crystal, symmetry, system, method, remark, result
argutite (GeO2), -, "O vacancy neighboring a N atom occupying an O lattice site (VO–NO), charge +1, nearly C2v symmetry, atom: the defect's N, with 3 Ge as neighbours", DFT (r2SCAN), -, "on-site force constant (stiffest axis, with all other atoms held) 40.9 eV/Å²; on-site force constant (middle axis, with all other atoms held) 24.8 eV/Å²; on-site force constant (softest axis, with all other atoms held) 6.95 eV/Å²"
C, Fd-3m, "Ge on C's site next to interstitial C, charge +1, C1 but nearly Cs symmetry, atom: the defect's C, with 3 C as neighbours", DFT (r2SCAN), -, "on-site force constant (stiffest axis, with all other atoms held) 93.6 eV/Å²; on-site force constant (middle axis, with all other atoms held) 71.5 eV/Å²; on-site force constant (softest axis, with all other atoms held) 24.4 eV/Å²"
anatase TiO2, I41/amd, "N atom occupying an O lattice site neighboring a N atom occupying an O lattice site (NO–NO), charge +4, C2 symmetry, atom: the other of the defect's two N, with 1 N and 2 Ti as neighbours", DFT (r2SCAN), -, "on-site force constant (stiffest axis, with all other atoms held) 141.8 eV/Å²; on-site force constant (middle axis, with all other atoms held) 6.63 eV/Å²; on-site force constant (softest axis, with all other atoms held) 3.51 eV/Å²"
ZB GaAs, -, "H interstitial neighboring a N atom occupying an As lattice site (H_i–N_As), charge 0, C3v symmetry, atom: the defect's N, with 1 H and 3 Ga as neighbours", DFT (r2SCAN), -, "on-site force constant (stiffest axis, with all other atoms held) 36.0 eV/Å²; on-site force constant (middle axis, with all other atoms held) 11.6 eV/Å²; on-site force constant (softest axis, with all other atoms held) 11.6 eV/Å²"
α-SnO, P4/nmm, "interstitial H, charge +1, C1 but nearly Cs symmetry, atom: the defect's H, with 1 O as neighbours", DFT (r2SCAN), the structure may be metastable in r2SCAN, "on-site force constant (stiffest axis, with all other atoms held) 37.3 eV/Å²; on-site force constant (middle axis, with all other atoms held) 3.92 eV/Å²; on-site force constant (softest axis, with all other atoms held) 2.27 eV/Å²; harmonic zero-point energy with H less that with D 88 meV"
ferroelectric orthorhombic HfO2, -, "H interstitial neighboring a La atom occupying a Hf lattice site (H_i–La_Hf), charge -2, C1 symmetry, atom: the defect's H, with 2 Hf, 5 O and 1 La as neighbours", DFT (r2SCAN), -, "on-site force constant (stiffest axis, with all other atoms held) 8.01 eV/Å²; on-site force constant (middle axis, with all other atoms held) 4.98 eV/Å²; on-site force constant (softest axis, with all other atoms held) 4.67 eV/Å²; harmonic zero-point energy with H less that with D 67 meV"
zinc-blende BN, -, "N vacancy neighboring a C atom occupying a N lattice site (VN–CN), charge 0, Cs symmetry, atom: the defect's C, with 4 B as neighbours", DFT (r2SCAN), -, "on-site force constant (stiffest axis, with all other atoms held) 49.9 eV/Å²; on-site force constant (middle axis, with all other atoms held) 46.1 eV/Å²; on-site force constant (softest axis, with all other atoms held) 36.7 eV/Å²"
ZnTe, F-43m, "H interstitial neighboring a P atom occupying a Te lattice site (H_i–P_Te), charge 0, C3v symmetry, atom: the defect's P, with 1 H and 3 Zn as neighbours", DFT (r2SCAN), "the defect has a further local mode, which wasn't calculated", "on-site force constant (stiffest axis, with all other atoms held) 21.6 eV/Å²; on-site force constant (middle axis, with all other atoms held) 11.2 eV/Å²; on-site force constant (softest axis, with all other atoms held) 11.2 eV/Å²"
2H-WS2, P63/mmc, "S vacancy neighboring a C atom occupying a S lattice site (VS–CS), 2H polytype, at the measured lattice, charge -1, Cs but nearly C3v symmetry, atom: the defect's C, with 3 W as neighbours", DFT (r2SCAN), -, "on-site force constant (stiffest axis, with all other atoms held) 25.7 eV/Å²; on-site force constant (middle axis, with all other atoms held) 25.3 eV/Å²; on-site force constant (softest axis, with all other atoms held) 12.0 eV/Å²"
MgO, Fm-3m, "H interstitial neighboring a Ti atom occupying a Mg lattice site (H_i–Ti_Mg), charge -1, C3v symmetry, atom: the defect's H, with 1 Ti, 3 Mg and 4 O as neighbours", DFT (r2SCAN), -, "on-site force constant (stiffest axis, with all other atoms held) 14.2 eV/Å²; on-site force constant (middle axis, with all other atoms held) 9.45 eV/Å²; on-site force constant (softest axis, with all other atoms held) 9.44 eV/Å²; harmonic zero-point energy with H less that with D 92 meV"
cubic GaSb, -, "H interstitial neighboring a Si atom occupying a Sb lattice site (H_i–Si_Sb), charge 0, C3v symmetry, atom: the defect's Si, with 1 H and 3 Ga as neighbours", DFT (r2SCAN), -, "on-site force constant (stiffest axis, with all other atoms held) 13.8 eV/Å²; on-site force constant (middle axis, with all other atoms held) 11.6 eV/Å²; on-site force constant (softest axis, with all other atoms held) 11.5 eV/Å²"
alpha-CaF2, -, "O atom occupying a F lattice site neighboring an O atom occupying a F lattice site (OF–OF), charge +2, Cs but nearly C2v symmetry, atom: one of the defect's two O, with 1 O and 2 Ca as neighbours", DFT (r2SCAN), -, "on-site force constant (stiffest axis, with all other atoms held) 67.3 eV/Å²; on-site force constant (middle axis, with all other atoms held) 7.00 eV/Å²; on-site force constant (softest axis, with all other atoms held) 0.79 eV/Å²"